r2SCAN predicts that Sc₃PdSe (Cmcm, No. 63) has an elastic shear modulus of 36.7 GPa, a Young's modulus E of 96.0 GPa, a Poisson's ratio (μ) of 0.31, a density of 5.00 g/cm3, a bulk modulus of 82.7 GPa and a universal anisotropy of 0.57. r2SCAN gives Co₂Ni₂Rh (C2/m, No. 12) a reflectance at 450 nm of 66 %, a reflectance at 550 nm of 66 %, a reflectance at 633 nm of 67 % and a reflectance at 650 nm of 67 %. r2SCAN+rVV10 gives C2H6ClCuSe (P21/c) a mean atoms-in-molecules (AIM) charge on Cu of 0.50 e, a mean atoms-in-molecules (AIM) charge on C of -0.24 e, a mean atoms-in-molecules (AIM) charge on H of 0.08 e, a mean atoms-in-molecules (AIM) charge on Se of 0.21 e and a mean atoms-in-molecules (AIM) charge on Cl of -0.68 e. r2SCAN gives Co₃Ni₃Rh₂ (Pmmn, No. 59) a worst-axis ρ_0λ of 14.9 ×10⁻¹⁶ Ω m² and a current spin polarization of 62 %. r2SCAN shifted to the HSE06 gap predicts that Li₂Mg₂(SO₄)₃ (Pbcn, No. 60) has an E_onset (direct absorption, α = 1/μm) of 9.09 eV, a theoretical absorption edge offset above E_g of 1.33 eV, an E_onset (direct absorption, α = 10/μm) of 10.01 eV, an α_direct at λ = 589 nm of 0.00 per μm and a photovoltaic efficiency limit of a 0.5 μm film from direct optical transitions of 0.0 %. r2SCAN gives Mg₄Rh₃Au (R-3m, No. 166) a Rh 4d projected DOS at the Fermi level (states/eV per Rh atom) of 0.59 and an Au 5d projected DOS at the Fermi level (states/eV per Au atom) of 0.068. r2SCAN predicts that Y₂Pd₅Cu (Pbam, No. 55) has a L* value of 78, an a* (CIELAB colour) of 0.00, a CIELAB b* of -3 and a CIELAB chroma C* of 3. r2SCAN gives Rb₂K₂RhO₄ (C2/m, No. 12) a ΔE_hull of 0.0 meV atom⁻¹, an energy of cohesion of 3.52 eV per atom and a density of 3.84 g/cm3. r2SCAN gives BaNi₂Rh (Pmmn, No. 59) an imaginary part of the dielectric constant due to interband transitions at 0.5 eV of 69, an imaginary part of the dielectric constant due to interband transitions at 0.75 eV of 53, an imaginary part of the dielectric constant due to interband transitions at 1 eV of 32, an imaginary part of the dielectric constant due to interband transitions at 1.25 eV of 27, an imaginary part of the dielectric constant due to interband transitions at 1.5 eV of 22 and an imaginary part of the dielectric constant due to interband transitions at 2 eV of 13. r2SCAN gives Mg₂Au₄GaSn (R-3m, No. 166) an imaginary part of the dielectric constant due to interband transitions at 3 eV of 6.9 and an imaginary part of the dielectric constant due to interband transitions at 5 eV of 3.3. r2SCAN predicts that Mo₂MnSnN (P4/mmm, No. 123) has a mean atoms-in-molecules (AIM) charge on Mo of 0.57 e, a mean atoms-in-molecules (AIM) charge on Mn of 0.74 e, a mean atoms-in-molecules (AIM) charge on Sn of -0.26 e and a mean atoms-in-molecules (AIM) charge on N of -1.61 e. r2SCAN gives TbNiAl (P-62m, No. 189) a n(Tb 5d) per atom summed over filled states of 2.3, a Tb 5d-band center vs. E_F (occupied states) of -2.26 eV, a n(Ni 3d) per atom summed over filled states of 8.9, a Ni 3d-band center vs. E_F (occupied states) of -1.94 eV, a n(Al 3p) per atom summed over filled states of 2.3 and an Al 3p-band center vs. E_F (occupied states) of -2.64 eV.